First-principles data

We ran PBEsol, with no atom moved on lithiophilite (LiMnPO4) (element: Li) and found that its mean voltage for removing all the Li, by plain PBEsol is 2.78 V.